First-principles data

TiSi2O6 (space group C222), C222 order with 33% unlike pairs by r2SCAN meta-GGA (remark: doubtful: it includes the strain energy of another functional's geometry) → energy relative to the C222 order with 67% unlike pairs 14.27 meV/atom
Ba2BiSbO6 (space group Fm-3m), -1.2% biaxial strain in the (001) plane by HSE06@PBE → calculated smallest direct gap 4.040 eV